DFT results

triclinic Ag3RuS8 (P1, #1) was studied in optB86b-vdW, where its magnetic moment per atom equals 0.00 Bohr magnetons per atom.

TlYbZnCl7 (P-1) was studied in r²SCAN (remark: the magnetic order is undecided), where its magnetic moment per atom equals 0.10 Bohr magnetons per atom.

hexagonal ZnGa(CN2)N (P63mc, #186) was studied in r2SCAN+rVV10, where its magnetic moment per atom equals 0.00 Bohr magnetons per atom.

Within r2SCAN+rVV10, hexagonal TiWS4 (P63/mmc, #194) is found to have a magnetic moment per atom of 0.00 Bohr magnetons per atom.